We ran HSE06-D3(BJ)//r2SCAN+rVV10 on the reaction O-Ti(OtBu)3* + H2O → O-Ti(OH)(OtBu)2* + tBuOH (co-reactant's ligand exchange; following O-H* + Ti(OtBu)4 → O-Ti(OtBu)3* + tBuOH; the grafted Ti is bonded to one O of the surface) on α-cristobalite SiO2(101) with 4.9 single silanols per nm² (1.63 nm² cell) (remark: r2SCAN+rVV10 missed its lab check on barriers; a higher saddle may lie on the way) and found that its activation barrier (from the adsorbed state) is 0.71 eV, its transition-state energy (relative to the separated reactants) is -0.05 eV, its reverse barrier (from the adsorbed products) is 0.21 eV and its overall barrier (largest rise from any state to a later one, desorption included) is 1.02 eV.

When the etch step (*Ge)2(*GeH)Ge• + COF2(g) → (*Ge)2(*GeH)GeF + COF(g) (the dangling bond taking F from COF2) on H/Ge(100)-(2×1) with H-Ge-Ge-H dimers (1.28 nm² surface cell) is calculated with HSE06-D3(BJ)//r2SCAN+rVV10 (remark: this method missed its lab check on barriers; semilocal DFT tends to lower or remove radicals' barriers), the activation barrier (from the adsorbed state) is 1.48 eV, the transition-state energy (relative to the separated reactants) is 1.25 eV, the reverse barrier (from the adsorbed products) is 0.95 eV and the overall barrier (largest rise from any state to a later one, desorption included) is 1.48 eV.